{"formula": "gas-phase electron-impact dissociative ionization e + CFCl → CCl⁺ + F + 2e", "xc": "ωB97M-V//ωB97X-D3(BJ)", "thermodynamic threshold (T = 0 K) [eV]": 13.81}
{"formula": "otherwise hydrogen-terminated Si(001) 2x1 surface", "case": "reaction AsH3(g) → AsH2* + H* (dissociative adsorption) at the two atoms of one dimer (bare Si and bare Si), 2.36 nm² surface cell", "xc": "transition-state theory on RPBE//r2SCAN+rVV10", "remark": "r2SCAN+rVV10 missed its lab check on barriers", "log₁₀ of the rate of crossing the barrier from the gas, per free site, in s⁻¹, at p = 1 Torr and T = 400 °C": 1.0, "log₁₀ of the rate of crossing the barrier from the gas, per free site, in s⁻¹, at p = 1 Torr and T = 600 °C": 1.4, "log₁₀ of the rate of crossing the barrier from the gas, per free site, in s⁻¹, at p = 1 Torr and T = 800 °C": 1.7, "log₁₀ of the rate of crossing the barrier from the gas, per free site, in s⁻¹, at p = 1 Torr and T = 1000 °C": 1.9, "common logarithm of the rate constant in s⁻¹ for the adsorbed reactant to cross the barrier at 400 °C": 9.7, "common logarithm of the rate constant in s⁻¹ for the adsorbed reactant to cross the barrier at 600 °C": 10.4}
{"formula": "180-degree domain wall lying in (010) in ferroelectric Pca21 HfO2", "case": "tetragonal pattern preserved, polar layers shifted by one half of the cell, strained +2% biaxially across the polar axis", "xc": "r2SCAN", "remark": "not checked against measurements", "wall energy [mJ/m²]": 233.7, "barrier for the whole wall to move one step, with oxygen staying in its cation tetrahedron [mJ/m²]": 42.5, "polarisation jump ΔP across the wall, oxygen not leaving its cation tetrahedron [μC/cm2]": 87.5}
{"formula": "amorphous InGaZnO_x (In/Ga/Zn molar ratio 2/1/1)", "case": "O atom (bonded to 2 In and 1 Zn; 3.33 Å from the defect) at interstitial H (charge +1; as a hydroxyl; nearest metals In at 2.4 Å, In at 2.5 Å, Ga at 2.6 Å, In at 2.8 Å and In at 3.0 Å)", "xc": "HSE06 on r2SCAN geometries", "remark": "such values missed their lab check; a learned potential made the glass", "¹⁷O quadrupole coupling C_Q (eQV_zz/h) [MHz]": 4.65}
{"formula": "the reaction TaI3* → TaI2* + I* on N-terminated ε-TaN(10-11)", "xc": "optB88-vdW//rev-vdW-DF2", "remark": "this method puts whole depositions too far uphill", "ΔE_r (each adsorbed species calculated separately) [eV]": -0.18}
{"formula": "gas-phase dissociation Zr(NMe2)2(OH)2⁺ → Zr(NMe2)2(OH)⁺ + OH", "xc": "ωB97M-V//ωB97X-D3(BJ)", "remark": "not checked against measurements", "dissociation energy (T = 0 K) [eV]": 3.88}
{"formula": "wurtzite-type ZnO with lithium substituted on 25% and gallium on 25% of the cation sites", "case": "stress-free, Zn24Li12Ga12O48 SQS supercell, one configuration", "xc": "PBEsol", "remark": "the same calculation in r2SCAN+rVV10 missed its lab check", "in-plane optical dielectric constant (perpendicular to c)": 4.35, "ε_∞,∥": 4.46}
{"formula": "adsorbed SiO on Mo(110)", "xc": "rev-vdW-DF2", "adsorption-induced change in zero-point energy [eV]": 0.04, "net Bader charge of the adsorbate [e]": -0.80, "adsorption-induced work function shift Δφ for a surface area of 1.12 nm² per adsorbate [eV]": 0.03, "top harmonic vibrational frequency of the adsorbed species [cm-1]": 612}